{"formula": "ScAg3Zn2", "sg": "P63/mmc", "xc": "r2SCAN", "reflectivity for light of wavelength 450 nm [%]": 46, "reflectivity for light of wavelength 550 nm [%]": 55, "reflectivity for light of wavelength 633 nm [%]": 67, "reflectivity for light of wavelength 650 nm [%]": 68}
{"formula": "In6Ir5", "sg": "Immm, no. 71", "xc": "r2SCAN", "reflectivity for light of wavelength 450 nm [%]": 44, "reflectivity for light of wavelength 550 nm [%]": 47, "reflectivity for light of wavelength 633 nm [%]": 55, "reflectivity for light of wavelength 650 nm [%]": 58}
{"formula": "Au4Ga2Zn", "sg": "R-3m, no. 166", "xc": "r2SCAN", "reflectivity for light of wavelength 450 nm [%]": 71, "reflectivity for light of wavelength 550 nm [%]": 68, "reflectivity for light of wavelength 633 nm [%]": 70, "reflectivity for light of wavelength 650 nm [%]": 71}
{"formula": "Ge2InPt2", "sg": "C2/m, no. 12", "xc": "r2SCAN", "reflectivity for light of wavelength 450 nm [%]": 53, "reflectivity for light of wavelength 550 nm [%]": 57, "reflectivity for light of wavelength 633 nm [%]": 53, "reflectivity for light of wavelength 650 nm [%]": 53}
{"formula": "CaLa2Se4Y", "sg": "P2/m, no. 10", "xc": "r²SCAN+rVV10", "reflectivity for light of wavelength 450 nm [%]": 8, "reflectivity for light of wavelength 550 nm [%]": 22, "reflectivity for light of wavelength 633 nm [%]": 25, "reflectivity for light of wavelength 650 nm [%]": 27}
{"formula": "AgHgRb2", "sg": "P21/m, no. 11", "xc": "r2SCAN", "reflectivity for light of wavelength 450 nm [%]": 42, "reflectivity for light of wavelength 550 nm [%]": 36, "reflectivity for light of wavelength 633 nm [%]": 37, "reflectivity for light of wavelength 650 nm [%]": 35}
{"formula": "AsBaFGa", "sg": "P4/nmm, no. 129", "xc": "r2SCAN", "reflectivity for light of wavelength 450 nm [%]": 38, "reflectivity for light of wavelength 550 nm [%]": 39, "reflectivity for light of wavelength 633 nm [%]": 34, "reflectivity for light of wavelength 650 nm [%]": 32}
{"formula": "MoSSe2TeW", "sg": "P3m1, no. 156", "xc": "r²SCAN+rVV10", "reflectivity for light of wavelength 450 nm [%]": 45, "reflectivity for light of wavelength 550 nm [%]": 43, "reflectivity for light of wavelength 633 nm [%]": 41, "reflectivity for light of wavelength 650 nm [%]": 40}
{"formula": "CuPd3Zn", "sg": "Cmcm, no. 63", "xc": "r2SCAN", "reflectivity for light of wavelength 450 nm [%]": 55, "reflectivity for light of wavelength 550 nm [%]": 58, "reflectivity for light of wavelength 633 nm [%]": 62, "reflectivity for light of wavelength 650 nm [%]": 62}
{"formula": "TiFe6Ge6", "sg": "P6/mmm", "xc": "r2SCAN", "reflectivity for light of wavelength 450 nm [%]": 48, "reflectivity for light of wavelength 550 nm [%]": 54, "reflectivity for light of wavelength 633 nm [%]": 55, "reflectivity for light of wavelength 650 nm [%]": 55}
{"formula": "Ca3P4Rh4", "sg": "I-43m, no. 217", "xc": "r2SCAN", "reflectivity for light of wavelength 450 nm [%]": 38, "reflectivity for light of wavelength 550 nm [%]": 45, "reflectivity for light of wavelength 633 nm [%]": 48, "reflectivity for light of wavelength 650 nm [%]": 48}
{"formula": "La3Rh3Te4", "sg": "I-43d", "xc": "r2SCAN", "reflectivity for light of wavelength 450 nm [%]": 35, "reflectivity for light of wavelength 550 nm [%]": 34, "reflectivity for light of wavelength 633 nm [%]": 45, "reflectivity for light of wavelength 650 nm [%]": 44}